r2SCAN+rVV10 run on clean Ru(0001), HfCl4 adsorbed on a full inhibitor layer of iodoethane (bound by EtI → C2H4* + I* + ½ H2; 2.5 per nm²), lateral cell area: 1.57 nm² (remark: the inhibitors move aside, over an unknown barrier) finished: shortest distance from the molecule's Cl to the surface's Ru = 2.45 Å, shortest distance from the molecule's Hf to the surface's Ru = 2.96 Å, Δz of the precursor's Hf from the undisturbed layer's top heavy atom, positive above it = 0.5 Å, net QTAIM (Bader) charge of the adsorbed species = -0.29 e